DFT results

formula	space group	system	theory	remark	result
triclinic ordered Sn0.6Ge0.4SSe	P1, triclinic	P atom occupying a S lattice site (site 2 of 5), substituted fraction x = 1/10	HSE06+D3(BJ)	-	computed largest E_g near the Fermi energy 0.329 eV; net μ_spin per cell 1 μ_B; largest atomic spin magnetic moment 0.224 μ_B
ordered Sr1.5Ca0.5Zn	-	(110)-oriented film, thickness ≈ 8 Å, Ba substituted for the outermost Ca	WC	-	work function Φ 1.20 eV
tetragonal Ni9PdPt2	P4/mmm, tetragonal	-	PBEsol	-	density of states N(E) averaged over approximately E_F ± 0.4 eV 1.495 states/eV per atom; spin polarization near the Fermi level -54.80 %; largest atomic spin magnetic moment 0.737 μ_B
Zr3AlC2 MAX phase	P63/mmc	Cd substituting for Zr (6-fold site), 1 in 18	LDA	doubtful: it includes the strain energy of another functional's geometry	substitution energy E_sub 6.20 eV
trigonal Co4Fe3Ge2	P-3m1, trigonal	-	PET-OMat-S (machine-learned potential)	-	elastic constant C44 66.19 GPa; VRH Poisson's ratio 0.310; polycrystalline longitudinal sound velocity 5.566 km/s; polycrystalline shear wave velocity 2.922 km/s; Debye temperature from elastic constants 428.6 K
tetragonal FeBaP(101) surface	P4/nmm, tetragonal	10.6-Å-thick slab	BEEF-vdW	-	magnetization M 0.15 μ_B/atom
monoclinic Cd3BeSeTe3	Cm, monoclinic	-	HISS	-	m_e* 0.17 m_0
trigonal Sc2Se	P-3m1, trigonal	neutral Sc self-interstitial, 27-atom supercell	HISS	doubtful: a label or description may not fit the structure that was computed	density of states N(E) averaged over approximately E_F ± 0.4 eV 0.622 states/eV per atom